B19′ NiTi, +2% uniaxial strain along [100], other dimensions held
functional: r2SCAN meta-GGA
remark: without LO-TO splitting
highest Γ-point phonon frequency: 248 1/cm

AgCa2F8La (I4/mmm, No. 139)
functional: DFT (PBEsol)
lowest zone-centre optic mode frequency (negative when imaginary): 87.69 1/cm
mean electronic dielectric constant ε∞: 2.587
directionally averaged long-wavelength refractive index: 1.608
birefringence (ne − no): 0.001